Computed values

compound	space group	case	method	remark	result
adsorbate-free TiN(100)	-	one impact of a neutral 50 eV Ar atom, θ = 0°, aim point 0.1 Å from the topmost Ti, impact parameter 0.10 Å to an Ti at depth 0.2 Å and 0.10 Å to an N at depth 2.2 Å, T = 0 K, depth positive below the host's top atom, negative above	r²SCAN molecular dynamics	one trajectory, not a mean	E_kin,proj(t = 0.8 fs) 50.03 eV; E_kin,proj(t = 5 fs) 50.02 eV; E_kin,proj(t = 9.2 fs) 49.99 eV; E_kin,proj(t = 13.4 fs) 49.27 eV; E_kin,proj(t = 17.7 fs) 40.61 eV; E_kin,proj(t = 21.9 fs) 9.57 eV
amorphous In-Zn oxide (In:Zn = 1:2)	-	Zn atom (bonded to 3 O; to 4 O without the defect; 2.46 Å from the defect) at an O vacancy (charge 0; the missing O was bonded to 5 Zn; nearest metals Zn at 1.7 Å, Zn at 1.8 Å, Zn at 2.0 Å, Zn at 2.1 Å and Zn at 2.5 Å)	r2SCAN meta-GGA	such values missed their lab check; a learned potential made the glass; it may ionize in a larger cell	zinc-67 quadrupolar coupling C_Q 53.3 MHz; asymmetry parameter η of the electric field gradient tensor 0.33
adsorbate-free β-Ga2O3(010)	-	O atom (bonded to C, and to Ga of the surface; O-C 1.25 Å, O-surface Ga 1.98 Å) of intact adsorbed Mo(CO)6, θ = 0.73 nm⁻²	r²SCAN ΔSCF on r²SCAN+rVV10 geometries	its lab check passed, but had no case like this; the surface is metastable, as it has a lower form	O 1s core ionization energy (relative to the vacuum level of the surface with no adsorbate, calibrated using one experimental peak) 538.15 eV; O 1s core-level shift with respect to the substrate line 1.81 eV; O 1s initial-state shift vs. the substrate line 1.47 eV; O 1s XPS shift due to final-state effects, measured from the substrate's own peak 0.34 eV
amorphous multicomponent oxide with In, Ga and Zn cations in a mole ratio of 4:2:3	-	Zn atom (bonded to 4 O; to 5 O without the defect; 2.40 Å from the defect) at an O vacancy holding two H (charge 0; as two H on metals; the missing O was bonded to 1 In, 1 Ga and 2 Zn; nearest metals Ga at 1.6 Å, Zn at 1.9 Å, In at 2.5 Å, Zn at 2.7 Å and Zn at 3.4 Å)	r2SCAN meta-GGA	such values missed their lab check; a learned potential made the glass	zinc-67 quadrupolar coupling C_Q 30.3 MHz; asymmetry parameter η of the electric field gradient tensor 0.43
Ga7AlAs8	F-43m	Ge on As's site, an ordered alloy, on the 16e site with 4 Ga neighbours at a mean 2.46 Å	HSE06 hybrid DFT	-	nearest-neighbor Ge-Ga distance (charge state 0) 2.41 Å; Ge off-site displacement, q = 0 0.03 Å
alpha-quartz SiO2	P3221	C on Si's site next to interstitial H, net spin 0 μB at charge +1 and 1 μB at charge 0, in a metastable form at charge 0	r2SCAN meta-GGA	one charge is never the lowest (negative U)	ΔQ (+1/0) 3.03 amu^½ Å; largest atomic displacement between the +1 and 0 charge states 0.72 Å
HfSiO4	I41/amd	Si on Hf's site next to interstitial H, charge 0, spin 1/2, about C1 symmetry, nucleus: H with 1 O at 0.98 Å, part of the defect, 2.31 Å from the atom with the most spin	HSE06 hybrid DFT	this charge is never the stable one	¹H HFC Axx (principal value of smallest magnitude) 15.7 MHz; ¹H A-tensor principal component of second-largest magnitude -18.5 MHz; strongest principal component of the ¹H hyperfine interaction -26.2 MHz
H3O⁺-driven hydrolytic Si–C bond breaking in aqueous solution for SiF3–CH2OH, a cluster model of an unexposed or plasma-treated low-k film	-	associative pathway, 3 additional explicit waters, etchant concentration 1 mol/L	LC-ωPBE-D3(BJ)/SMD//B3LYP-D4	this method missed its lab check; the change with temperature is unreliable; probably too high, as the hydronium must stay beside the bond	lg(k/s⁻¹) per bond from Eyring theory at 80 °C and c(etchant) = 1 mol/L -13.6; lg(k/s⁻¹) per bond from Eyring theory at 160 °C and c(etchant) = 1 mol/L -10.8
monoclinic β-Ga2O3 (C2/m) with 8.33% of the Ga atoms replaced by Y (3.2×10²¹ cm⁻³)	-	ordered array of neutral impurities, 6 nearest-neighbor O, pure host's r2SCAN lattice, spin-orbit coupling neglected	HSE06 on r²SCAN geometries	this method missed its lab check	calculated doped-minus-undoped band gap difference using the host-like band edges 0.313 eV
(010) surface of α-MoO3 with 10.8 HF per nm² adsorbed on the clean surface	-	in-plane supercell area: 1.29 nm2	r²SCAN+rVV10	a rebuilt layer, which a real surface needn't reach; the slab may be too thin	avg. Bader partial charge, added H on 1 O 0.68 e
amorphous indium gallium oxide with an atomic In:Ga ratio of 1:2	-	H atom (neighbours In at 1.81 Å (which has 4 O), In at 1.86 Å (5 O); nearest O at 2.28 and 2.51 Å) at interstitial H (charge -1; as H on metal; nearest metals In at 1.8 Å, In at 1.9 Å, Ga at 2.6 Å, Ga at 3.0 Å and Ga at 3.1 Å)	LAK on r²SCAN geometries	such values missed their lab check, which had only other elements; a learned potential made the glass; usually not the lowest form at this charge; includes a lasting rearrangement of the glass	C_Q(²H) 0.071 MHz; asymmetry parameter η of the electric field gradient tensor 0.21
rutile TiO2	#136	Cr replacing Ti, charge +1, spin 1/2, about C1 symmetry, nucleus: Ti with 6 O at 1.92 to 2.00 Å, 2.96 Å from the atom with the most spin	DD-PBE0 on HSE06 geometries	not checked against measurements	⁴⁷Ti quadrupolar coupling constant -22.9 MHz
AlH(CH3)* → Al(CH3)* + H* on the Al-terminated Ni2Al3(10-11) surface	-	-	rev-vdW-DF2	-	aluminum-hydrogen distance in the activated complex (bond being broken) 3.01 Å; absolute value of the transition-state imaginary frequency, frozen slab 281 cm⁻¹; ZPE correction to the forward barrier -0.05 eV
amorphous multicomponent oxide with In, Ga and Zn cations in a mole ratio of 3:2:1	-	Ga atom (bonded to 5 O; 3.26 Å from the defect) at an O vacancy with one H 6.8 Å away (charge +1; as H on metal; the missing O was bonded to 2 In, 1 Ga and 1 Zn; the metals nearest to the vacant site are Zn at 1.9 Å, In at 1.9 Å, Ga at 2.3 Å, In at 2.5 Å and In at 3.4 Å)	r2SCAN meta-GGA	not checked against measurements; a learned potential made the glass; includes a lasting rearrangement of the glass; without the cell's charged background, about 0.2 eV higher per unit of positive charge; with the core hole its sign may differ	Ga 1s binding energy shift in the initial-state approximation, relative to the Ga mean in the pristine film 0.60 eV; Ga 1s binding energy shift in the initial-state approximation, relative to the same atom without the defect 0.33 eV
the aqueous cleavage of the Ge-Ge bond of Ge(OGeH3)2(GeH3)-GeH3 (a cluster model of germanium under its native oxide) by HF2⁻	-	3 further explicit waters, etchant at 1 mol/L, direct path with no adduct	r²SCAN-D4/SMD//B3LYP-D4	this method missed its lab check; ωB97M-V's barriers for Ge and SiGe are far above those from measured etch rates	effective activation Gibbs energy at 25 °C (maximum rise above the lowest preceding minimum, reactants included) 112.0 kJ/mol; lg(k/s⁻¹) per bond from Eyring theory at 25 °C and c(etchant) = 1 mol/L -6.8
zinc-blende ZnTe	-	C replacing Te, charge -2, defect conc. 1E20 cm-3, w/o free-carrier scattering	PBEsol (partly with r²SCAN force constants) + T-matrix and Boltzmann transport	the same calculation in r2SCAN missed its lab check on dopants that give free carriers; the defect's scattering is probably a little low	lattice thermal conductivity at 300 K with a boundary scattering length of 20 nm 2.24 W/(m K); lattice thermal conductivity at 300 K with a boundary scattering length of 100 nm 4.49 W/(m K); lattice thermal conductivity at 300 K with a boundary scattering length of 1000 nm 9.25 W/(m K)